When Li6OTe2 [Fm-3m] is calculated with PBEsol, the elastic stiffness constant C44 is 13.17 GPa, the Poisson's ratio (Voigt–Reuss–Hill average) is 0.245, the polycrystalline P-wave velocity is 3.959 km/s, the polycrystalline transverse sound velocity is 2.301 km/s and the Debye temperature from elastic wave velocities is 295.7 K. When Sn2ZnBeAs4 [I-42m, #121] is calculated with PET-OMAD-S (machine-learned potential), the elastic stiffness constant C44 is 43.17 GPa, the Poisson's ratio (Voigt–Reuss–Hill average) is 0.272, the polycrystalline P-wave velocity is 4.391 km/s, the polycrystalline transverse sound velocity is 2.457 km/s and the Debye temperature from elastic wave velocities is 284.4 K. We ran PET-OMat-S+D3(BJ) (machine-learned potential) on CdRb2Cl2Br2 [I4/mmm, #139] and found that its elastic stiffness constant C44 is 3.24 GPa, its Poisson's ratio (Voigt–Reuss–Hill average) is 0.342, its polycrystalline P-wave velocity is 2.837 km/s, its polycrystalline transverse sound velocity is 1.389 km/s and its Debye temperature from elastic wave velocities is 144.4 K. We ran EAM (force field) on CuAg [R-3m, #166] and found that its elastic stiffness constant C44 is 31.65 GPa, its Poisson's ratio (Voigt–Reuss–Hill average) is 0.364, its polycrystalline P-wave velocity is 4.101 km/s, its polycrystalline transverse sound velocity is 1.898 km/s and its Debye temperature from elastic wave velocities is 258.4 K. When PbRhMnTi [F-43m, #216] is calculated with LDA, the elastic stiffness constant C44 is 79.26 GPa, the Poisson's ratio (Voigt–Reuss–Hill average) is 0.334, the polycrystalline P-wave velocity is 5.100 km/s, the polycrystalline transverse sound velocity is 2.544 km/s and the Debye temperature from elastic wave velocities is 346.5 K. When Pd2YP2 [P4/mmm, #123] is calculated with PET-OMat-S (machine-learned potential), the elastic stiffness constant C44 is 17.78 GPa, the Poisson's ratio (Voigt–Reuss–Hill average) is 0.376, the polycrystalline P-wave velocity is 4.738 km/s, the polycrystalline transverse sound velocity is 2.110 km/s and the Debye temperature from elastic wave velocities is 277.6 K. We ran MACE-MPA-0 (machine-learned potential) on Ag2ZnSn [I-4m2] and found that its elastic stiffness constant C44 is 6.58 GPa, its Poisson's ratio (Voigt–Reuss–Hill average) is 0.439, its polycrystalline P-wave velocity is 2.898 km/s, its polycrystalline transverse sound velocity is 0.958 km/s and its Debye temperature from elastic wave velocities is 121.3 K. When GaAlAsBi [P3m1, #156] is calculated with PET-OMAD-S (machine-learned potential), the elastic stiffness constant C44 is 21.80 GPa, the Poisson's ratio (Voigt–Reuss–Hill average) is 0.303, the polycrystalline P-wave velocity is 3.713 km/s, the polycrystalline transverse sound velocity is 1.974 km/s and the Debye temperature from elastic wave velocities is 218.8 K. When AuSrP [P-6m2, #187] is calculated with PET-OMAD-S (machine-learned potential), the elastic stiffness constant C44 is 30.14 GPa, the Poisson's ratio (Voigt–Reuss–Hill average) is 0.271, the polycrystalline P-wave velocity is 3.876 km/s, the polycrystalline transverse sound velocity is 2.172 km/s and the Debye temperature from elastic wave velocities is 254.7 K. When TiTa2Mg [P4/mmm, #123] is calculated with PBEsol, the elastic stiffness constant C44 is 44.43 GPa. When LaLuO3 [P63/mmc] is calculated with SevenNet-0+D3(BJ) (machine-learned potential), the elastic stiffness constant C44 is 61.45 GPa, the Poisson's ratio (Voigt–Reuss–Hill average) is 0.324, the polycrystalline P-wave velocity is 5.340 km/s, the polycrystalline transverse sound velocity is 2.728 km/s and the Debye temperature from elastic wave velocities is 361.1 K. When Al5P2AsSb2 [R3m] is calculated with MACE-MPA-0 (machine-learned potential), the elastic stiffness constant C44 is 28.88 GPa, the Poisson's ratio (Voigt–Reuss–Hill average) is 0.313, the hardness (Vickers, empirical estimate) is 4.679 GPa, the polycrystalline P-wave velocity is 5.709 km/s, the polycrystalline transverse sound velocity is 2.979 km/s and the Debye temperature from elastic wave velocities is 341.6 K. When Cr2Ti3Si2C7 [R3m, #160] is calculated with SevenNet-l3i5 (machine-learned potential), the elastic stiffness constant C44 is 16.48 GPa, the Poisson's ratio (Voigt–Reuss–Hill average) is 0.400, the polycrystalline P-wave velocity is 7.613 km/s, the polycrystalline transverse sound velocity is 3.109 km/s and the Debye temperature from elastic wave velocities is 463.2 K. When GaPt2Mn [P4/mmm, #123] is calculated with SevenNet-0 (machine-learned potential) (remark: not the ground state), the elastic stiffness constant C44 is 24.48 GPa, the Poisson's ratio (Voigt–Reuss–Hill average) is 0.450, the polycrystalline P-wave velocity is 3.627 km/s, the polycrystalline transverse sound velocity is 1.091 km/s and the Debye temperature from elastic wave velocities is 149.8 K. We ran PBEsol on Cd2Li2PSb [R3m, #160] and found that its elastic stiffness constant C44 is 28.54 GPa, its Poisson's ratio (Voigt–Reuss–Hill average) is 0.258, its polycrystalline P-wave velocity is 4.147 km/s, its polycrystalline transverse sound velocity is 2.369 km/s and its Debye temperature from elastic wave velocities is 283.2 K. We ran SevenNet-l3i5+D3(BJ) (machine-learned potential) on Rb3CsS2 [P-4m2, #115] and found that its elastic stiffness constant C44 is 4.02 GPa, its Poisson's ratio (Voigt–Reuss–Hill average) is 0.340, its polycrystalline P-wave velocity is 2.784 km/s, its polycrystalline transverse sound velocity is 1.370 km/s and its Debye temperature from elastic wave velocities is 133.7 K. We ran MACE-MPA-0 (machine-learned potential) on GaBiO2S [P4mm, #99] and found that its elastic stiffness constant C44 is 25.16 GPa, its Poisson's ratio (Voigt–Reuss–Hill average) is 0.322, its polycrystalline P-wave velocity is 4.699 km/s, its polycrystalline transverse sound velocity is 2.410 km/s and its Debye temperature from elastic wave velocities is 316.8 K. When ZnPtHfMg [F-43m, #216] is calculated with PBEsol, the elastic stiffness constant C44 is 80.23 GPa, the direction-averaged Drude plasma frequency is 3.800 eV, the orientationally averaged ρλ figure of merit is 15.13 10⁻¹⁶ Ω m², the Poisson's ratio (Voigt–Reuss–Hill average) is 0.336, the polycrystalline P-wave velocity is 4.162 km/s and the polycrystalline transverse sound velocity is 2.069 km/s. When PbAlRe [I4mm, #107] is calculated with SOGGA, the elastic stiffness constant C44 is 122.8 GPa, the Poisson's ratio (Voigt–Reuss–Hill average) is 0.223, the polycrystalline P-wave velocity is 4.595 km/s, the polycrystalline transverse sound velocity is 2.744 km/s and the Debye temperature from elastic wave velocities is 350.2 K. We ran rVV10 on GeSbSe3 [R-3, #148] and found that its elastic stiffness constant C44 is 12.44 GPa, its highest phonon frequency at q = 0 for the cell used in the calculation is 294.0 cm-1 and its Poisson's ratio (Voigt–Reuss–Hill average) is 0.287. We ran MACE-MPA-0 (machine-learned potential) on TiTa2Si3C6 [P3m1, #156] and found that its elastic stiffness constant C44 is 51.23 GPa, its Poisson's ratio (Voigt–Reuss–Hill average) is 0.311, its polycrystalline P-wave velocity is 6.347 km/s, its polycrystalline transverse sound velocity is 3.322 km/s and its Debye temperature from elastic wave velocities is 479.8 K. We ran PBEsol on CdHg2ZnTe4 [R3m] and found that its elastic stiffness constant C44 is 13.81 GPa, its Poisson's ratio (Voigt–Reuss–Hill average) is 0.340, its polycrystalline P-wave velocity is 3.039 km/s, its polycrystalline transverse sound velocity is 1.497 km/s and its Debye temperature from elastic wave velocities is 156.4 K. When Al8CoNb2 [P4/mmm, #123] is calculated with MACE-MPA-0 (machine-learned potential), the elastic stiffness constant C44 is 84.60 GPa, the Poisson's ratio (Voigt–Reuss–Hill average) is 0.289, the polycrystalline P-wave velocity is 7.076 km/s, the polycrystalline transverse sound velocity is 3.856 km/s and the Debye temperature from elastic wave velocities is 515.0 K. When La2PSe [P4/mmm] is calculated with PET-OMat-S (machine-learned potential), the elastic stiffness constant C44 is 23.41 GPa, the Poisson's ratio (Voigt–Reuss–Hill average) is 0.273, the polycrystalline P-wave velocity is 4.596 km/s, the polycrystalline transverse sound velocity is 2.567 km/s and the Debye temperature from elastic wave velocities is 280.4 K. We ran PET-OMat-S (machine-learned potential) on NiCuZnAl [P4mm] and found that its elastic stiffness constant C44 is 97.18 GPa and its Poisson's ratio (Voigt–Reuss–Hill average) is 0.336. When V2TiMo3C6 [P3m1, #156] is calculated with PET-OMAD-S (machine-learned potential), the elastic stiffness constant C44 is 172.2 GPa, the Poisson's ratio (Voigt–Reuss–Hill average) is 0.292, the polycrystalline P-wave velocity is 8.211 km/s, the polycrystalline transverse sound velocity is 4.449 km/s and the Debye temperature from elastic wave velocities is 694.7 K. When NiIr3 [R-3m, #166] is calculated with MACE-MPA-0 (machine-learned potential), the elastic stiffness constant C44 is 144.4 GPa, the Poisson's ratio (Voigt–Reuss–Hill average) is 0.287, the polycrystalline P-wave velocity is 5.441 km/s, the polycrystalline transverse sound velocity is 2.971 km/s and the Debye temperature from elastic wave velocities is 412.1 K. When Cd4HgS5 [I-4m2] is calculated with PET-OMat-S (machine-learned potential), the elastic stiffness constant C44 is 25.98 GPa, the Poisson's ratio (Voigt–Reuss–Hill average) is 0.348, the polycrystalline P-wave velocity is 3.863 km/s, the polycrystalline transverse sound velocity is 1.866 km/s and the Debye temperature from elastic wave velocities is 210.0 K. We ran r2SCAN on ZrTaMo2 [Fm-3m] and found that its elastic stiffness constant C44 is 29.77 GPa, its Poisson's ratio (Voigt–Reuss–Hill average) is 0.398, its polycrystalline P-wave velocity is 4.797 km/s, its polycrystalline transverse sound velocity is 1.976 km/s and its Debye temperature from elastic wave velocities is 256.4 K. When LiCaAs [I4/mmm, #139] is calculated with PET-OMAD-S (machine-learned potential), the elastic stiffness constant C44 is 18.53 GPa, the Poisson's ratio (Voigt–Reuss–Hill average) is 0.230, the polycrystalline P-wave velocity is 4.991 km/s, the polycrystalline transverse sound velocity is 2.957 km/s and the Debye temperature from elastic wave velocities is 353.0 K. When Ga2Ta3 [P4/mbm, #127] is calculated with PET-OMAD-S (machine-learned potential), the elastic stiffness constant C44 is 126.0 GPa, the Poisson's ratio (Voigt–Reuss–Hill average) is 0.266, the polycrystalline P-wave velocity is 4.790 km/s, the polycrystalline transverse sound velocity is 2.706 km/s and the Debye temperature from elastic wave velocities is 354.1 K. When GaFrTe2 [P63/mmc, #194] is calculated with PET-MAD-S 1.6 (machine-learned potential), the elastic stiffness constant C44 is 14.41 GPa, the Poisson's ratio (Voigt–Reuss–Hill average) is 0.370, the polycrystalline P-wave velocity is 2.591 km/s, the polycrystalline transverse sound velocity is 1.176 km/s and the Debye temperature from elastic wave velocities is 120.5 K.